gaseous [Ga(iPr)3]2 | PBE0-D3(BJ) | Ga-C bond length (central atom to ligand): 1.988 Å | IAO atomic charge at the Ga centre: 0.79 e | net Bader charge on the Ga center: 1.27 e | interatomic distance between the two central atoms: 4.195 Å
InGaZnO4 in a low-density amorphous state at 5.24 g/cm³, Zn atom (bonded to 3 O; to 4 O without the defect; 2.34 Å from the defect) at an O vacancy holding one H (charge +1; as H on metal; the missing O was bonded to 1 In, 1 Ga and 1 Zn; nearest metals Ga at 1.5 Å, Zn at 2.4 Å, In at 3.3 Å, Zn at 3.4 Å and Zn at 3.4 Å) | LAK on r2SCAN geometries (remark: such values missed their lab check; a learned potential made the glass) | nuclear quadrupole coupling constant C_Q of ⁶⁷Zn: 51.5 MHz
amorphous oxide of Ga and Zn in the atomic ratio 1:2, Zn atom (bonded to 4 O at 1.91 to 2.05 Å), quenched, defect-free, sample ID 2 | LAK on r2SCAN geometries (remark: such values missed their lab check; a learned potential made the glass) | nuclear quadrupole coupling constant C_Q of ⁶⁷Zn: -23.2 MHz
(100) surface of LiF, reaction Li* + CO(g) → Li(CO)* at a top Li atom (originally bonded to 5 F), simulation cell with a 1.18 nm² cross-section parallel to the surface | r2SCAN+rVV10 (remark: not checked against measurements) | ΔE of ligand uptake: -0.16 eV
amorphous 3:1:2 indium-gallium-zinc oxide, O atom (neighbours Ga at 1.90 Å (which has 4 O), Zn at 2.04 Å (3 O), In at 2.17 Å (6 O), In at 2.49 Å (6 O); 3.14 Å from the defect) at an O vacancy (charge +1; the missing O was bonded to 1 In, 1 Ga and 2 Zn; nearest metals Zn at 2.1 Å, Zn at 2.1 Å, In at 2.5 Å, Ga at 2.9 Å and Ga at 3.2 Å) | HSE06 on r2SCAN geometries (remark: a learned potential made the glass; it may ionize in a larger cell; this form is never the stable one in HSE06) | s-like net spin within the atom's PAW radius: 0.007 electrons | p-orbital spin population in the atom's PAW sphere: 0.027 electrons
outward O diffusion at NiSi(111) (Ni/Si termination), axes b < a < c, the most weakly bound atom of an adsorbed layer of 10.4 O atoms/nm² (8 per cell), with the others left on the surface, from its most stable site up to 2.15 Å deep to that on the surface | rev-vdW-DF2 (remark: not checked against measurements; the layer reconstructs the surface, and other reconstructions may be lower; metastable, as a structure with another adatom moved lies lower; the saddle leads to a state with another adatom moved) | ZPE-uncorrected overall barrier: 0.60 eV | ZPE-corrected barrier minus uncorrected barrier: -0.03 eV | pre-exponential factor at 300 °C: 6.5e+12 s⁻¹
Al5W (#182), V_W | r2SCAN + defect scattering theory (remark: not checked against measurements; only the initial slope, as a whole at.% may add far less) | Δρ_0,avg/c in the dilute limit: 105 μΩ cm per at.% | residual resistivity increase per at.% of defects along [100], dilute limit: 97.2 μΩ cm per at.% | out-of-plane (c-axis) residual resistivity per at.%, dilute limit: 122 μΩ cm per at.%
GaN (wurtzite, P6_3mc), (0001) epitaxial film, biaxial strain of -3%, spatially uniform P reversal passing through hexagonal BN-like layers | HSE06 on r2SCAN+rVV10 geometries (remark: not checked against measurements) | energy barrier to polarisation reversal, ΔE_b: 696.8 meV per formula unit
chlorinated α-Al2O3(0001), with 5.1 terminal Cl and 5.1 bridging OH per nm², etch step *AlCl + *OH + HCl(g) → *AlCl-Cl + H2O(g) (HCl turning OH into H2O), simulation cell with a 1.37 nm² cross-section parallel to the surface | r2SCAN+rVV10 (remark: not checked against measurements; includes a rearrangement after desorption; the product is barely a minimum) | E_des of the gaseous product: -0.04 eV
α-cristobalite SiO2(101) with 4.9 single silanols per nm², N atom (in C6H18N3Zr; bonded to 2 C and Zr; one of 3 alike) of the adsorbed product of the step O-H* + Zr(NMe2)4 → O-Zr(NMe2)3* + HNMe2, coverage 0.61 per nm² | r2SCAN ΔSCF on r2SCAN+rVV10 geometries (remark: its lab check passed, but had no case like this; the product may have lower forms) | nitrogen 1s ionisation energy referred to the adsorbate-free surface's vacuum level after calibration against a single measured line: 403.13 eV
4H-SiC (#186), F_C-N_C, 4H polytype, charge 0, C1 symmetry, atom: the defect's F, with 2 Si as neighbours | r2SCAN meta-GGA | Si–F–Si bond angle: 126 deg
bare TiN(100) versus amorphous Si3N4 with 4.3 NH2 and 4.3 NH per nm², initial uptake of tricarbonyl(trimethylenemethane)ruthenium with no inhibitor, precursor at 10 Pa | transition-state theory on r2SCAN+rVV10 (no better than guessing on published processes) (remark: this method missed its lab check on sticking probabilities; first steps on ideal surfaces, not a film's selectivity; one patch of a glass that a learned potential made; the limits are for a further step that takes 1 s or no time; the slab has a lower form; this approach missed its lab check on selectivity) | lower bound on log10 of the TiN(100):Si3N4 uptake-rate ratio at 150 °C: 9.4 | lower bound on log10 of the TiN(100):Si3N4 uptake-rate ratio at 250 °C: 5.3 | lower bound on log10 of the TiN(100):Si3N4 uptake-rate ratio at 350 °C: 2.3 | upper bound on log10(r_TiN(100)/r_Si3N4) at 150 °C: 13.4 | upper bound on log10(r_TiN(100)/r_Si3N4) at 250 °C: 13.8 | upper bound on log10(r_TiN(100)/r_Si3N4) at 350 °C: 12.1
gaseous Zr(MeCp)Br3 | PBE0-D3(BJ) | minimum Zr-C distance from the central atom to a ligand: 2.473 Å | longest center-to-ligand Zr-C distance: 2.494 Å | Zr-Br bond length (central atom to ligand): 2.511 Å | IAO atomic charge at the Zr centre: 1.14 e | net Bader charge on the Zr center: 2.16 e
polar orthorhombic (Pca21) ZrO2 with Y on 6.25% of the cation sites and F on 3.12% of the anion sites, stress-free, one quasi-random Zr30Y2O62F2 cell | HSE06 hybrid DFT (remark: not checked against measurements) | tr(ε_∞)/3: 4.57
CH2CNHCH2(ads) → CH2CNHCH(ads) + H(ads) on the Rh(111) surface | r2SCAN+rVV10//rev-vdW-DF2 (remark: the same calculation in rev-vdW-DF2 missed its lab check; the slab's lower magnetic state isn't used) | E_a from the adsorbed reactant: 0.79 eV
TaH2 (#225) | rev-vdW-DF2 | minimum H-H distance: 2.261 Å | shortest hydrogen-tantalum distance: 1.958 Å | minimum Ta-Ta distance: 3.197 Å
reaction in water in which HF, acting with acetic acid, cleaves the Ge–Si bond of a Ge(SiH3)(OH)2-SiH3 cluster used to model SiGe, 3 extra explicit H2O, [preassociated etchant] = 1 M, associative mechanism | ωB97M-V/SMD//B3LYP-D4 (remark: this method missed its lab check; ωB97M-V's barriers for Ge and SiGe are far above those from measured etch rates) | Gibbs free energy barrier at 25 °C (largest rise from the reactants or any preceding minimum): 140.1 kJ mol⁻¹ | common logarithm of the transition-state theory (TST) rate per bond per second with 1 molar pre-associated etchant at 25 °C: -11.8
anatase TiO2(001) hydroxylated to 4.7 terminal OH groups/nm², F atom (in F5Mo; bonded to Mo; one of 3 alike) of reacted MoF6 (split into F5MoO (with O from the slab, on Ti) and F (on Ti)), surface coverage 0.78 nm⁻² | r2SCAN ΔSCF on r2SCAN+rVV10 geometries (remark: its lab check passed, but had no case like this; the real surface's full reconstruction is left out; other products may be lower; less sure, as electrons probably drifted into a level that the hole pulls down) | fluorine 1s ionisation energy referred to the adsorbate-free surface's vacuum level after calibration against a single measured line: 691.49 eV
gaseous tBuI, name: tert-butyl iodide | binary-encounter-Bethe (BEB) theory on Hartree-Fock orbitals with an ωB97M-V threshold (remark: not checked against measurements) | Maxwellian-averaged ionization rate coefficient at an electron temperature of 2 eV: 7.9e-16 m³/s | Maxwellian-averaged ionization rate coefficient at an electron temperature of 3 eV: 5.2e-15 m³/s | Maxwellian-averaged ionization rate coefficient at an electron temperature of 5 eV: 2.8e-14 m³/s | Maxwellian-averaged ionization rate coefficient at an electron temperature of 10 eV: 1.3e-13 m³/s
reaction Rh(acac)* → Rh(CH3C(O)CHC(CH2)O)* + H* on Si-terminated MnP-type RhSi(011) (axes b < a < c), acac: acetylacetonate | rev-vdW-DF2 (remark: the barrier may be too low, as DFT didn't follow the whole path) | d(C–H) at the transition state for the bond being cleaved: 1.62 Å | magnitude of the imaginary vibrational wavenumber at the saddle point, slab kept rigid: 764 cm^-1 | net QTAIM charge on the adsorbate in the transition state: -1.51 e | change in forward activation energy on including zero-point energy: -0.13 eV
Al in place of Hf at the 180° domain wall on (010) in polar orthorhombic (Pca21) Hf0.5Zr0.5O2, with the tetragonal pattern kept and the polar layers in register, cations ordered in planes that alternate along c, at -2% biaxial strain across the polar axis, charge -1, defect at (0, 0, 0) of the non-polar parent's cell, one defect per 53 Å² of wall, wall moving with oxygen staying in its cation tetrahedron | r2SCAN+rVV10 (remark: not checked against measurements) | activation energy for motion of an equal area of pristine domain wall: 0.116 eV
reaction Ru(CH2)Cp(CO)2* → RuCp(CO)2* + CH2* on Ru(0001) | harmonic transition-state theory on RPBE//rev-vdW-DF2 | log₁₀ of the forward rate constant k_f (s⁻¹) at 200 °C: 12.7 | log₁₀ of the forward rate constant k_f (s⁻¹) at 300 °C: 12.7 | log₁₀ of the forward rate constant k_f (s⁻¹) at 400 °C: 12.8 | log10 of the reverse rate constant in s⁻¹ at 300 °C, per site at unit coverages: 4.6
the reaction AlH3Cl* → AlH2Cl* + H* on Mo(110) | RPBE//rev-vdW-DF2 (remark: this method puts whole depositions too far uphill; a bond is so stretched that an adsorbate may be little more than its pieces) | surface reaction energy ΔE, each adsorbate in its own cell: -0.54 eV
bcc Li | r2SCAN meta-GGA | a-axis length: 3.479 Å; vs observed: a = 3.51 Å (bcc, 298 K)
AlCl3 adsorbed on bare monoclinic ZrO2(-111), coverage 0.75 per nm², intact | RPBE-D3//r2SCAN+rVV10 (remark: not checked against measurements; at best metastable, as a reacted form is lower in r2SCAN+rVV10) | adsorption energy E_ads, with ½ E(Al2Cl6) as the adsorbate reference: -2.31 eV
ordered Hf0.5Zr0.5O2 (#7), H_i-H_i, ordered alloy, lowest-energy configuration for each charge state | r2SCAN meta-GGA (remark: not checked against measurements) | V_rel (q = -2, E_F = VBM): 6.2 Å^3 | relaxation volume ΔV_rel of the -2 charge state, Fermi energy at the conduction band edge: 2.0 Å^3 | formation energy shift per percent of tensile biaxial (001) strain, q = -2, at E_F = E_V: -15 meV/% | first derivative of the defect formation energy with respect to tensile strain, [100] uniaxial stress, q = -2, Fermi level pinned at the top of the valence band: 81 meV/%
GaAs, Si_As, charge -1, Td symmetry, local vibrational mode: the only one, 3-fold degenerate | PBEsol at r2SCAN's lattice | harmonic wavenumber for a supercell of 64 lattice sites with single-k-point sampling: 389 cm^-1
the gas-phase dissociative ionization e⁻ + GaMe(AsH3) → GaMe + AsH3⁺ + 2 e⁻ | ωB97M-V//ωB97X-D3(BJ) (remark: not checked against measurements) | thermodynamic threshold energy at 0 K: 9.79 eV
gaseous SnMe(OMe)3⁺, doublet, cation of: trimethoxo(methyl)tin | ωB97X-D3(BJ) | center–ligand internuclear distance R(Sn–C): 2.087 Å | shortest Sn–O bond length (central atom to ligand): 1.913 Å | largest Sn–O separation between centre and ligand: 2.217 Å | smallest carbon–tin–oxygen angle: 101 deg | largest ∠C–Sn–O: 127 deg | smallest oxygen–tin–oxygen angle: 93 deg
gaseous TaO(OH)3, name: trihydroxooxotantalum | PBE0-D3(BJ)//ωB97X-D3(BJ) (remark: not checked against measurements; the ion is at best metastable) | EA (adiabatic): -0.25 eV | vertical detachment energy of the anion: 1.26 eV
SiH2(NEt2)2 adsorbed on bare W(110), intact molecule, surface coverage 0.67 nm^-2 | r2SCAN+rVV10 (remark: at best metastable, as a reacted form is lower in r2SCAN+rVV10) | adsorption-induced deformation energy of the surface: 0.20 eV | E_def(adsorbate): 2.03 eV | ΔE_int of the deformed adsorbate and slab: -6.25 eV | nonlocal vdW term of the adsorption energy: -1.02 eV
vacuum-separated HfO2 (010) slab containing 8 cation planes and constructed from the non-centrosymmetric orthorhombic structure (space group Pca2_1), polar axis along c, 2 O per surface replaced by 2 F each, per 26 Å² cell | HSE06 on r2SCAN+rVV10 geometries (remark: not checked against measurements) | surface energy (mean of both faces, relative to the crystal and free HF and H2O at 0 K): -1.0 J/m2 | relative energy ΔE with the bulk m-phase (P21/c) and isolated HF and H2O at 0 K as reference states: -139.1 meV per cation | energy of the parent bulk crystal relative to the bulk monoclinic (P21/c) phase: 72.4 meV per cation | E_sub per substitution of 2 F for one O on the pristine slab, using HF and producing H2O (negative when energetically favoured): -2.429 eV | vacuum-level difference ΔE_vac between the two sides (absolute value): 0.00 eV | ionisation energy change ΔIE from the bare film (bulk band-edge reference, two-face average): -0.04 eV